| Crystal | Space group | Method | Result |
|---|---|---|---|
| CaSc3Pd4 | R-3m | r2SCAN | mean Bader charge (Ca) 1.32 e; mean Bader charge (Sc) 1.58 e; mean Bader charge (Pd) -1.52 e |
| Li2CaLuF8 | I-4 | r2SCAN | mean Bader charge (Li) 0.92 e; mean Bader charge (Ca) 1.70 e; mean Bader charge (Lu) 2.45 e; mean Bader charge (F) -0.75 e |
| Cs3Cd4F12 | Im-3m | r2SCAN | mean Bader charge (Cs) 0.92 e; mean Bader charge (Cd) 1.56 e; mean Bader charge (F) -0.75 e |
| Zr6ZnC4 | Cmcm | r2SCAN | mean Bader charge (Zr) 1.69 e; mean Bader charge (Zn) -1.67 e; mean Bader charge (C) -2.12 e |